Calculated properties

Compound, Symmetry, System, Method, Remark, Result
InAlN2, P3m1, "Cd_{In} center (site 3 of 3), 16.7% Cd-doped", PBE, doubtful, net spin moment of the cell 0.103 μB; largest spin moment on one atom 0.117 μB
WVS2Se2, P3m1, "O_{i}^{0} center, supercell of 24 atoms", r²SCAN+rVV10, -, net spin moment of the cell 1.576 μB; largest spin moment on one atom 0.699 μB
SnGe2SeTe2, P3m1, "neutral Te-on-Ge antisite (next to 6 Te), 24-atom cell", r2SCAN, "doubtful: the moment doesn't fit the electron count, so bands are partly filled on this k-mesh", net spin moment of the cell 1.667 μB; largest spin moment on one atom 0.429 μB
CaCdPCl, Pmm2, "S_{Cl} center, 25% S-doped", PBE, doubtful, net spin moment of the cell 0.140 μB; largest spin moment on one atom 0.012 μB
LuVS4, I41/amd, "Mo substituting for V, 1 in 6", PBEsol, "doubtful: the moment doesn't fit the electron count, so bands are partly filled on this k-mesh", net spin moment of the cell 0.597 μB; largest spin moment on one atom 0.199 μB
MgB2TiO6, R-3, "Cu substituting for Mg, 25% Cu", RPBE, -, net spin moment of the cell 1 μB; largest spin moment on one atom 0.661 μB
In2Ga4As5Sb, P3m1, "V_{In}^{0} center (next to 4 As), supercell of 36 atoms", PBE+D3(BJ), "doubtful: the moment doesn't fit the electron count, so bands are partly filled on this k-mesh", net spin moment of the cell 0.774 μB; largest spin moment on one atom 0.404 μB
WMoS2Se2, P3m1, "Sb_{Se} center (next to 3 W), substituted fraction x = 1/8", PBEsol, doubtful, net spin moment of the cell 0.000 μB; largest spin moment on one atom 0.000 μB
MgCdSn2O6, R3, "In substituting for Sn (site 1 of 2), 1 in 8", mBJ, -, net spin moment of the cell 1 μB; largest spin moment on one atom 0.130 μB
CaY2Te2Se2, P2/m, "Bi_{Se} center, substituted fraction x = 1/8", PBEsol, -, net spin moment of the cell 0.999 μB; largest spin moment on one atom 0.289 μB
W2SSe3, P-3m1, "V_{W}^{0} center (next to 6 Se), supercell of 36 atoms", rev-vdW-DF2, doubtful, net spin moment of the cell 0.316 μB; largest spin moment on one atom 0.034 μB
rock-salt PbTe, Fm-3m, "neutral Pb vacancy, 32-atom cell", PBE, doubtful, net spin moment of the cell 0.497 μB; largest spin moment on one atom 0.040 μB
YSc3In3N7, R3m, "O_{N} center (site 7 of 7), 4.76% O-doped", rSCAN, "doubtful: the moment doesn't fit the electron count, so bands are partly filled on this k-mesh", net spin moment of the cell 0.624 μB; largest spin moment on one atom 0.062 μB
Al4P3Sb, Amm2, "V_{P}^{0} center (site 1 of 2), supercell of 32 atoms", revPBE+D3(BJ), doubtful, net spin moment of the cell 0.362 μB; largest spin moment on one atom 0.065 μB
2H-MoS2, -, "V_{Mo}^{0} center, supercell of 24 atoms", LDA, "doubtful: the moment doesn't fit the electron count, so bands are partly filled on this k-mesh", net spin moment of the cell 1.621 μB; largest spin moment on one atom 0.178 μB
CdZnS2, P3m1, "V_{Zn}^{0} center, supercell of 36 atoms", HSEsol, doubtful, net spin moment of the cell 2 μB